Task: estimate the MS-PBEl result for BaBiSbO6 in P312 (remark: doubtful).
Answer: hole mass (harmonic mean over directions) 5.999 m_e

Task: estimate the mTASK result for triclinic Rb2ScInI2Br4 in No. 2.
Answer: hole mass (harmonic mean over directions) 0.764 m_e

Task: estimate the r2SCAN+D3(BJ) result for triclinic HfSe2Br2 in No. 2.
Answer: hole mass (harmonic mean over directions) 1.575 m_e and highest zone-centre vibration of the computed cell 319.6 cm⁻¹

Q: What does DFT-LDA give for tetragonal Rb2TiBrCl5 in No. 107?
A: The hole mass (harmonic mean over directions) is 1.175 m_e.

Q: What does HLE17 give for trigonal KCu3Se2 in No. 164?
A: The hole mass (harmonic mean over directions) is 0.880 m_e.

Q: What does r2SCAN+D3(BJ)-ATM+SOC give for InAl4P4Sb in R3m?
A: The hole mass (harmonic mean over directions) is 0.271 m_e.

Q: What does GLLB-SC give for monoclinic CdZn2Te3 in No. 9?
A: The hole mass (harmonic mean over directions) is 0.203 m_e.

Q: What does r2SCAN+D4 give for Al2Ga2PAsSb2 in Amm2?
A: The hole mass (harmonic mean over directions) is 0.177 m_e and the energy of mixing from Ga4PAsSb2 and Al4PAsSb2 in the Amm2 structure is 4.049 meV/atom.

Q: What does vdW-DF2 give for AgTlS in P4/nmm?
A: The hole mass (harmonic mean over directions) is 0.915 m_e, the shear modulus (Hill average) is 3.89 GPa, the Young's modulus (Hill average) is 11.13 GPa, the elastic constant C11 is 44.06 GPa and the elastic constant C12 is 17.63 GPa.

Task: estimate the r2SCAN+rVV10 result for monoclinic SnPtS2Se2 in No. 12.
Answer: hole mass (harmonic mean over directions) 0.405 m_e

Q: What does DFT-LDA give for monoclinic PbCdSSe in No. 12?
A: The hole mass (harmonic mean over directions) is 0.420 m_e.

Task: estimate the DFT (PBEsol) result for monoclinic KNaTl2O2 in No. 8.
Answer: hole mass (harmonic mean over directions) 1.460 m_e, shear modulus (Hill average) 12.53 GPa, Young's modulus (Hill average) 31.78 GPa, Poisson's ratio (Hill average) 0.268 and longitudinal speed of sound in a polycrystal 2.473 km/s

Task: estimate the MS-PBEl result for tetragonal Cs2GeCl4Br2 in No. 139 (remark: doubtful).
Answer: hole mass (harmonic mean over directions) 2.450 m_e

Q: What does rev-vdW-DF2 give for POBr in P4/nmm?
A: The hole mass (harmonic mean over directions) is 0.541 m_e.

Q: What does DFT-LDA give for BiSbSSe2 in Cm?
A: The hole mass (harmonic mean over directions) is 0.596 m_e.

Q: What does DFT (PBEsol) give for Na2RbRhCl6 in R3 (remark: doubtful)?
A: The hole mass (harmonic mean over directions) is 4.132 m_e.